DFT results

m-HfO$_{2}$, defect pair of a Ba substitutional on Hf and a Ba substitutional on Hf (Ba$_{Hf}$–Ba$_{Hf}$), charge -1, spin 1/2, about C1 symmetry, nucleus: O with 1 O at 2.01 Å, 2 Hf at 2.01 to 2.32 Å and 2 Ba at 2.45 to 2.57 Å, part of the defect and with the most spin
functional: DD-PBE0 on HSE06 geometries
remark: this charge is never the stable one
isotropic hyperfine interaction with the oxygen-17 nucleus: -66.0 MHz
A$_{dip}$(¹⁷O) (A∥ = A$_{iso}$ + 2A_dip): -87.0 MHz
C$_{Q}$(¹⁷O): -8.17 MHz
integrated spin magnetization in the atom's Voronoi volume: 0.531 electrons

θ-Al$_{2}$O$_{3}$ in C2/m, defect pair of a Mg substitutional on Al and a Mg substitutional on Al (Mg$_{Al}$–Mg$_{Al}$), charge 0, spin 1, on the Al site with 6 O at a mean 1.93 Å and the Al site with 6 O at a mean 1.93 Å, about Ci symmetry, nucleus: O with 3 Al at 1.76 to 1.89 Å, 2.95 Å from the atom with the most spin, mean of 2 alike
functional: PBEsol on HSE06 geometries
isotropic hyperfine interaction with the oxygen-17 nucleus: -2.05 MHz
A$_{dip}$(¹⁷O) (A∥ = A$_{iso}$ + 2A_dip): -3.72 MHz
C$_{Q}$(¹⁷O): 2.07 MHz
integrated spin magnetization in the atom's Voronoi volume: 0.046 electrons

monoclinic ZrO$_{2}$ in P2$_{1}$/c, Ir substitutional on Zr (Ir$_{Zr}$), charge +2, spin 3/2, about C1 symmetry, nucleus: O with 1 Ir at 1.93 Å and 2 Zr at 2.14 Å, 1.93 Å from the atom with the most spin
functional: r2SCAN on HSE06 geometries
remark: in a test radical the isotropic part was over 25% off the all-electron value
isotropic hyperfine interaction with the oxygen-17 nucleus: -6.44 MHz
A$_{dip}$(¹⁷O) (A∥ = A$_{iso}$ + 2A_dip): -5.27 MHz